| compound | space group | case | functional | remark | result |
|---|---|---|---|---|---|
| fergusonite LuNbO4 | C2/c | - | r2SCAN+SOC | - | hole mass (harmonic mean over directions) 1.916 m_e |
| Ag3Hf | P4/nmm | - | DFT-PBEsol | - | volume 17.9 Å³ per atom |
| IrBiSe | P213 | - | DFT-PBEsol | - | hole mass (harmonic mean over directions) 0.342 m_e |
| TlLa2NaSe4 | P2/m | - | hybrid DFT (HSE06) | - | formation energy -1.78 eV per atom |
| CoVGe | Pnma | (100) plane strained biaxially by +2% | DFT (r2SCAN) | doubtful | energy relative to the unstrained cell 10.72 meV/atom |
| rhombohedral NbKO3 | R3m | shear strain of +0.75% between the [11-20] and [1-100] directions | PET-OMAD-S (machine-learned potential) | - | energy relative to the unstrained cell 0.137 meV/atom; shear stress 0.483 GPa |
| C4H10N4S2 | P21/c | - | rVV10 | - | formation energy -0.11 eV per atom |
| GaWP | C2 | (001) plane strained biaxially by +1.5% | MACE-MPA-0 (machine-learned potential) | - | volume 14.6 Å³ per atom |
| Zr5SSe9 | P3m1 | P = 3 GPa | r2SCAN+rVV10 | - | theoretical smallest direct gap 0.946 eV |
| PtSSe | R3m | R3m ordering, 12% unlike pairs | GFN1-xTB (tight binding) | doubtful: it includes the strain energy of another functional's geometry | energy relative to the R-3m order with 25% unlike pairs 3.503 meV/atom |
| Mo2Co2Si3Ge | P4mm | - | DFT (LDA) | - | density of states within about 0.2 eV of the Fermi level 0.765 states/eV per atom |
| Al2PSb | Pmc21 | - | RPA@r2SCAN | - | formation energy -0.51 eV per atom |
| Y3C | R-3m | - | DFT (r2SCAN) | - | formation energy -0.28 eV per atom |
| HfZrB | P2/m | +1.6% biaxial strain in the (001) plane | v2-sregTM | - | theoretical band gap 0.00 eV |
| Cd3ZnS4 | R-3m | at 8 GPa | DFT (r2SCAN) | - | volume 17.9 Å³ per atom |
| Ba3MnSb2O6 | P-3m1 | at 3 GPa | DFT (r2SCAN) | - | theoretical band gap 0.00 eV |
| tetragonal TiCaO3 perovskite | - | - | WC | doubtful | hole mass (harmonic mean over directions) 1.857 m_e |
| NiCo5NbTa | P4/mmm | - | PBEsol+SOC | - | density of states within about 0.2 eV of the Fermi level 1.022 states/eV per atom |
| TaRhCo4 | F-43m | - | BLYP | - | density of states within about 0.2 eV of the Fermi level 1.636 states/eV per atom; spin polarisation near the Fermi level -62.45 %; largest spin moment on one atom 1.262 μB |
| TaNi2YO6 | R3 | - | CHGNet 0.3.0 (machine-learned potential) | - | shear modulus (Hill average) 46.52 GPa; Young's modulus (Hill average) 124.3 GPa; elastic constant C11 203.7 GPa; elastic constant C12 112.6 GPa; elastic constant C13 90.39 GPa; elastic constant C33 157.0 GPa |
| RhLaSi2 | Cmcm | - | PBEsol+DMFT | - | largest lasting moment of a d shell in the paramagnet 0.025 μB; largest instantaneous moment of a d shell 1.155 μB; mass enhancement of the quasiparticles 1.021 |
| InBa3O | Pm-3m | - | MACE-MPA-0 (machine-learned potential) | without LO-TO splitting | highest zone-center phonon frequency 114 cm⁻¹ |
| SnCdBeO4 | I-4 | - | hybrid DFT (HSE06) | doubtful | hole mass (harmonic mean over directions) 2.108 m_e |
| SnCoMg2 | P63/mmc | (0001) plane strained biaxially by +0.5% | DFT (r2SCAN) | - | strain normal to the (0001) plane -0.325 % |
| Ta2TiSi2C5 | P3m1 | P3m1 order with 30% unlike pairs | PET-OMAD-S (machine-learned potential) | - | elastic constant C44 49.34 GPa; highest zone-centre vibration of the computed cell 780.2 cm⁻¹; energy relative to the P3m1 order with 20% unlike pairs 30.41 meV/atom; Poisson's ratio (Hill average) 0.326; longitudinal speed of sound in a polycrystal 6.489 km/s; transverse speed of sound in a polycrystal 3.301 km/s |
| Cu2ZnGaTe4 | Ama2 | - | MACE-MPA-0 (machine-learned potential) | - | formation energy -0.28 eV per atom |
| Al2In2Li4Se3S5 | P1 | - | hybrid DFT (HSE06) | - | theoretical band gap 3.68 eV |
| C4H6N4O3S2 | P-1 | P = 2 GPa | HISS | - | theoretical smallest direct gap 4.930 eV |
| FeSi2 | Fm-3m | - | DFT (r2SCAN) | - | density of states within about 0.2 eV of the Fermi level 0.839 states/eV per atom; mean Fermi velocity 4.361 10⁵ m/s |
| GaCd2CuS4 | I-42m | - | DFT (r2SCAN) | - | volume 21.9 Å³ per atom |
| Mo5W2Ta | P42/mmc | - | DFT (r2SCAN) | - | density of states within about 0.4 eV of the Fermi level 0.455 states/eV per atom; energy relative to the I4/mmm order 0.262 meV/atom |
| SnGe4SSe4 | R3m | - | hybrid DFT (HSE06) | - | theoretical smallest direct gap 0.593 eV |